Al2AsBi (P-4m2, tetragonal) / r2SCAN+rVV10 / magnetic moment: 0.0 μB/atom